Simulation summary

When ScHfN (Cmmm) is calculated with r²SCAN, the volume is 15.4 Å³/atom.